At the DFT-PBEsol level, Mg₃AuAg₂ in P4/mmm, tetragonal shows a ΔE_f of -0.37 eV/atom.

According to rev-vdW-DF2, PtRuNi₂Si₂ in P4mm, tetragonal has a ΔE_f of -0.53 eV/atom.

According to GAM, K₂CsOBr in P4/mmm, tetragonal has a ΔE_f of -1.19 eV/atom.

At the DFT (LDA) level, Hf₂CoZnGe₂ in P3m1, trigonal shows a ΔE_f of -0.57 eV/atom.